Simulation summary

Calculations on the (011) surface of Ti4CuN2 [Cmcm] with DFT (r2SCAN) yield a surface energy γ of 2.33 J/m².

Calculations on the (101) surface plane of In₂AsSe [P4/mmm] with DFT (r2SCAN) yield a surface energy γ of 0.39 J/m².

With DFT (r2SCAN), we obtain for the (201) surface plane of Co₁₄FeGe [P4/mmm] a surface energy γ of 2.33 J/m².

With DFT-PBEsol, we obtain for the (210) surface plane of IrMo₂B₂ [Pnnm] a surface energy γ of 3.29 J/m².

Calculations on the (10-10) surface of Cu5Si [P-62m] with DFT (r2SCAN) yield a surface energy γ of 1.51 J/m².

With DFT (r2SCAN), we obtain for the (011) surface plane of Ti₂AlO₅ [Cmcm] a surface energy γ of 0.97 J/m².

With DFT (r2SCAN), we obtain for the (101) surface plane of thorium digermanide (ThGe₂) [Cmmm] a surface energy γ of 1.08 J/m².

With DFT (r2SCAN), we obtain for the (001) surface of La5RuTe4 [I4/m] a surface energy γ of 0.46 J/m².